Calculated properties

Within HSE06, the point defect Al_{Si} in tetragonal CuInSiSe4 (I-4, No. 82) (1-in-5 replacement) is found to have a substitution energy E_sub of 0.0 eV.

The point defect Mo_{W} in monoclinic TaWV2C4 (P2/m, No. 10) (1-in-4 replacement) was studied in HSE06 (remark: doubtful: it includes the strain energy of another functional's geometry), where its substitution energy E_sub equals -0.3 eV.

tetragonal Hf2VC3 (I4/mmm, No. 139) was studied in PBEsol, where its incompressibility equals 259 GPa.

A (110)-oriented film of Ru2Rh2NiAl5 (about 8 Å thick, with platinum in place of the outermost ruthenium) was studied in HSE06, where its calculated band gap equals 0.0 eV.

Within HSE06, the point defect Ru_{Fe} in tetragonal Zr2FePtSb2 (I-42d, No. 122) (1-in-4 replacement) is found to have a calculated largest energy gap near the Fermi level of 1.470 eV and a calculated HOMO-LUMO gap of 1.470 eV.

The point defect V_{Os}⁰ in cubic Rb2OsF6 (Fm-3m, No. 225) (36-atom host supercell) was studied in r²SCAN+D3(BJ)-ATM, where its DOS near E_F (about ±0.4 eV) equals 0.278 states/eV per atom, its near-E_F spin polarization equals 81.51 %, its net magnetic moment of the simulation cell (spin only) equals 8 μ_B and its maximum atom-resolved spin moment equals 1.660 μ_B.

The (110) facet of cubic Bi2Pd (Fm-3m, No. 225) (14.3 Å thick layer) was studied in MGGAC (remark: doubtful), where its DOS near E_F (about ±0.2 eV) equals 0.525 states/eV per atom.

Within LDA, the (110) surface of AuGa (Pnma) (9.3 Å film) (remark: doubtful: it includes the strain energy of another functional's geometry) is found to have a surface energy σ of 1.2 J/m2.

The (010) facet of orthorhombic BaAg2Te2 (Pnma, No. 62) (4.6 Å thick layer) was studied in PBEsol, where its electron affinity equals 3.1 eV.

Co2Hf3Ge4 (C2/m) was studied in HSE12 (remark: doubtful: a missing or small moment may come from starting with too little spin, or none), where its DOS near E_F (about ±0.4 eV) equals 0.319 states/eV per atom.

The point defect Nb_{Ta} in orthorhombic TaWS4 (Pmmn, No. 59) (1-in-4 replacement) was studied in rVV10, where its DOS near E_F (about ±0.4 eV) equals 0.480 states/eV per atom.

The (001) facet of orthorhombic Ti5WRu6 (Immm, No. 71) (19.4 Å thick layer) was studied in GAM (remark: doubtful: it includes the strain energy of another functional's geometry), where its surface energy σ equals 2.8 J/m2.

The point defect C_{i}⁰ in hexagonal Fe3GaSi2 (P6/mmm, No. 191) (36-atom host supercell) was studied in HSE06, where its DOS near E_F (about ±0.4 eV) equals 0.257 states/eV per atom, its near-E_F spin polarization equals -17.07 % and its maximum atom-resolved spin moment equals 2.468 μ_B.

A neutral In vacancy (site 4 of 7) in In7AlPAs7 (Pmm2) (32-atom cell, from the pure elements) was studied in PBEsol, where its energy of formation equals 3.5 eV.

Zr6RuTeSe (P-6) was studied in PET-OMat-S (machine-learned potential), where its polycrystalline transverse sound velocity equals 2.403 km s⁻¹ and its elastic-constant Debye temperature T_D equals 291.0 K.

The (100) facet of orthorhombic Al5P2AsSb2 (Imm2, No. 44) (4.1 Å thick layer) was studied in HSE06, where its surface energy σ equals 0.6 J/m2.